Calculated properties

Crystal  Case  Theory  Remark  Infrared intensity (per cell, field normal to the surface) [km/mol]
HfO<sub>2</sub>(-111) (monoclinic, hydroxylated, terminal OH 2.3/nm², bridging OH 2.3/nm²)  band of the Hf-O stretch of O bonded to Hf and Si (mixed with the skeletal bend at Si bonded to two C, N and O; one mode per cell) at the reacting site after the step O-H* + SiMe2(NMe2)2 → O-SiMe2(NMe2)* + HNMe2, 1.3 nm² supercell  rev-vdW-DF2  not checked against measurements; the product may have lower forms; less sure, as it couples to atoms that were held  27
alpha-cristobalite SiO<sub>2</sub> (101) surface carrying 4.9 × 10¹⁴ single silanols/cm²  band of the Si-O stretch of OH bonded to Si (mixed with the motion of the slab's own bonds; the higher in wavenumber of 2 such; one mode per cell) at the reacting site after the step O-HfCl3* + H2O2 → O-HfCl2(OOH)* + HCl (earlier: HfCl4 binds at O-H and loses Cl as HCl), 1.6 nm² supercell  HSE06-D3(BJ)  not checked against measurements; the product may have lower forms  11